PBEsol ΔSCF on r2SCAN+rVV10 geometries run on clean m-HfO₂(1̄11), surface Hf atom (bonded to 6 O, and to F of the adsorbate; 1.4 Å below the adsorbate-free surface's top heavy atom) beside intact adsorbed XeF2, adsorption density 0.76 nm⁻² (remark: its lab check passed, but had no case like this; at best metastable, as a reacted form is lower; less sure for a transition metal in a compound) finished: Hf 4f7/2 core-level shift with respect to the substrate line = 0.17 eV